Calculated properties

1. 3C-SiC (F4̄3m), Niᵢ defect: r2SCAN with HSE06 band edges (remark: a lower state may be missing; less sure for a partly filled d or f shell) (+/0) level relative to the valence band maximum 0.68 eV, (+/0) level's depth below the conduction band minimum 1.54 eV
2. 2H-WS₂ (P6₃/mmc), Au_W defect: G0W0 from r2SCAN + r2SCAN+rVV10 relaxation energies (remark: spin-orbit coupling matters here, and is left out; less sure for a partly filled d or f shell; a charge may not be stable; a lower state may be missing; not converged with the cell's size; not checked against measurements) (−/2−) level relative to the valence band maximum 1.42 eV
3. 2H-MoS₂ (P6₃/mmc), Alᵢ defect: G0W0 from r2SCAN + r2SCAN+rVV10 relaxation energies (remark: a charge may not be stable; a lower state may be missing; not converged with the cell's size; not checked against measurements) (3+/2+) level relative to the valence band maximum -0.08 eV
4. YAl₃N₄ (Cm), Ru_Y defect, alloy with ordered site occupancies: r2SCAN with HSE06 band edges (remark: less sure for a partly filled d or f shell; a charge may not be stable; an unsure finite-size correction; the carriers may be the host's own; the host's gap may be too narrow) (3+/2+) level relative to the valence band maximum 0.28 eV, (3+/2+) level's depth below the conduction band minimum 3.42 eV
5. alpha-quartz SiO₂ (P3₂21), C_O defect, N↑ − N↓ equivalent to 1 μB at q = -1 and 0 μB at q = -2: r²SCAN (remark: this method missed its lab check) (−/2−) level relative to the valence band maximum 4.83 eV, (−/2−) level's depth below the conduction band minimum 1.78 eV
6. rutile TiO₂, Au_Ti defect: G0W0 from r2SCAN + r2SCAN relaxation energies (remark: spin-orbit coupling matters here, and is left out; less sure for a partly filled d or f shell; the host's gap is unsure; not converged with the cell's size; not checked against measurements) (+/−) level relative to the valence band maximum 1.39 eV
7. substitutional N at the O site in amorphous InGaZnO₄, first shell of the O site before the defect is introduced: Ga at 1.83 Å, In at 2.11, 2.18 and 2.27 Å: HSE (remark: a learned potential made the glass; not checked against measurements, and a related check on crystals missed; one site in one model) (+/−) level relative to the valence band maximum 1.57 eV
8. MgO (Fm-3m), vacancy of Mg next to a vacancy of Mg, in its lowest form at each charge: DD-r2SCAN (remark: the pair may not be bound; not checked against measurements) (2−/3−) level relative to the valence band maximum 3.26 eV, pressure coefficient of the energy separation from the VBM up to the (-2/-3) level 23 meV/GPa, shift per unit pressure of the (-2/-3) trap depth measured from the conduction band edge, E_C − E_T 42 meV/GPa
9. wurtzite BeO (P63mc), vacancy of O, in its lowest form at each charge: DD-r2SCAN (remark: not checked against measurements) (2+/+) level relative to the valence band maximum 5.06 eV, pressure coefficient of the energy separation from the VBM up to the (+2/+1) level -23 meV/GPa, shift per unit pressure of the (+2/+1) trap depth measured from the conduction band edge, E_C − E_T 74 meV/GPa
10. vacancy of Mo beside an adatom of H in free-standing monolayer 2H-MoTe₂: r2SCAN+rVV10 (remark: such values missed their lab check) (2+/+) level relative to the valence band maximum -0.52 eV, (2+/+) level's depth below the conduction band minimum 1.69 eV, CTL (+2/+1) w.r.t. vacuum -5.59 eV
11. α-Al₂O₃, Mg_Al–Hᵢ pair, most stable geometry for each charge state: HSE (remark: the pair may not be bound; not checked against measurements) (0/2−) level relative to the valence band maximum 6.03 eV, pressure coefficient of the energy separation from the VBM up to the (0/-2) level 13 meV/GPa, shift per unit pressure of the (0/-2) trap depth measured from the conduction band edge, E_C − E_T 38 meV/GPa
12. a-In-Ga-Zn-O (In:Ga:Zn = 5:1:6) containing an O_i defect, at a site where it rests at charge 0 as a peroxide ion, with O bonded to Zn at 2.05 Å, Zn at 2.16 Å, In at 2.22 Å, and O bonded to Zn at 1.94 Å, Zn at 2.24 Å, In at 2.32 Å, Zn at 2.46 Å: r²SCAN (remark: a learned potential made the glass; not checked against measurements, and a related check on crystals missed; one site in one model) (0/2−) level relative to the valence band maximum 0.49 eV
13. HfZrO₄ (P2₁), Si_Zr defect, alloy with ordered site occupancies: DD-RSH-CAM (remark: a charge may not be stable) (0/−) level relative to the valence band maximum 5.56 eV, (0/−) level's depth below the conduction band minimum 1.18 eV, (−/2−) level relative to the valence band maximum 5.63 eV, (−/2−) level's depth below the conduction band minimum 1.11 eV
14. Sb on Sn's site in free-standing monolayer SnS (puckered): HSE (remark: such values missed their lab check) (+/−) level relative to the valence band maximum 1.53 eV, (+/−) level's depth below the conduction band minimum 0.71 eV, CTL (+1/-1) w.r.t. vacuum -3.68 eV
15. YAG (Y3Al5O12) (Ia-3d), Ru on Y's site: DD-RSH-CAM (remark: less sure for a partly filled d or f shell; the carriers may be the host's own; a charge may not be stable; the host's gap may be too wide) (3+/2+) level relative to the valence band maximum 0.79 eV, (3+/2+) level's depth below the conduction band minimum 7.30 eV, (2−/3−) level relative to the valence band maximum 7.46 eV, (2−/3−) level's depth below the conduction band minimum 0.63 eV
16. In on Mo's site in free-standing monolayer 2H-MoSe2: r2SCAN+rVV10 with spin–orbit coupling (remark: such values missed their lab check) (−/2−) level relative to the valence band maximum 1.70 eV, (−/2−) level's depth below the conduction band minimum -0.24 eV, CTL (-1/-2) w.r.t. vacuum -3.78 eV
17. isolated Li adatom on an unsupported hBN monolayer: r2SCAN+rVV10 (remark: such values missed their lab check) (+/0) level relative to the valence band maximum 2.64 eV, CTL (+1/0) w.r.t. vacuum -3.40 eV
18. zinc-blende CdS, Ti_Cd defect: DD-RSH-CAM (remark: less sure for a partly filled d or f shell; this method missed its lab check) (2+/+) level relative to the valence band maximum 0.85 eV, (2+/+) level's depth below the conduction band minimum 1.83 eV, (+/0) level relative to the valence band maximum 2.13 eV, (+/0) level's depth below the conduction band minimum 0.55 eV
19. monoclinic HfO₂, Sn_Hf–Va_O pair, oxygen site having 3 hafnium neighbours, mean distance 2.08 Å, excess of spin-up over spin-down worth 1 μB at charge +1 and 0 μB at charge 0: DD-r2SCAN (remark: one charge is never the lowest (negative U)) (+/0) level relative to the valence band maximum 3.27 eV, (+/0) level's depth below the conduction band minimum 3.31 eV
20. Sb_Ga in free-standing monolayer GaSe: r2SCAN+rVV10 with spin–orbit coupling (remark: such values missed their lab check) (2+/+) level relative to the valence band maximum -0.03 eV, (2+/+) level's depth below the conduction band minimum 2.60 eV, CTL (+2/+1) w.r.t. vacuum -6.09 eV, (+/0) level relative to the valence band maximum 0.61 eV, (+/0) level's depth below the conduction band minimum 1.96 eV, CTL (+1/0) w.r.t. vacuum -5.45 eV
21. GaN, Re_Ga defect: HSE (remark: spin-orbit coupling matters here, and is left out; less sure for a partly filled d or f shell; the host's gap may be too narrow) (3+/2+) level relative to the valence band maximum 0.49 eV, (3+/2+) level's depth below the conduction band minimum 2.72 eV, (2+/+) level relative to the valence band maximum 2.03 eV, (2+/+) level's depth below the conduction band minimum 1.19 eV, (+/0) level relative to the valence band maximum 2.86 eV, (+/0) level's depth below the conduction band minimum 0.35 eV
22. Si, Al_Si–Niᵢ pair, most stable geometry for each charge state: r²SCAN (0/−) level relative to the valence band maximum 0.40 eV, pressure coefficient of the energy separation from the VBM up to the (0/-1) level -11 meV/GPa, shift per unit pressure of the (0/-1) trap depth measured from the conduction band edge, E_C − E_T -7 meV/GPa
23. interstitial Cu in organosilicate glass (SiCOH), CH3/Si = 1/3, mean of per-cell minimum-energy sites: PBEsol on r2SCAN geometries (remark: not checked against measurements; the glass is a bond-switching model; inside a band) (2+/+) level relative to the valence band maximum -0.42 eV
24. Si2ON2 (Cmc21), Ir on Si's site: DD-RSH-CAM (remark: spin-orbit coupling matters here, and is left out; less sure for a partly filled d or f shell; the host's gap may be too wide) (2−/3−) level relative to the valence band maximum 5.89 eV, (2−/3−) level's depth below the conduction band minimum 2.21 eV, (3−/4−) level relative to the valence band maximum 7.09 eV, (3−/4−) level's depth below the conduction band minimum 1.02 eV